At the rev-vdW-DF2 level, SiH2CH3 adsorbed on Si-terminated IrSi(011) (axes b < a < c) carrying 7.6 preadsorbed Si per nm² (lateral cell area: 1.57 nm²) shows a shortest bond from adsorbate Si to surface Si of 2.36 Å, a d_C–H of the adsorbed species of 1.10 Å, a d_C–Si of the adsorbed species of 1.88 Å and a d_Si–H of the adsorbed species of 1.50 Å.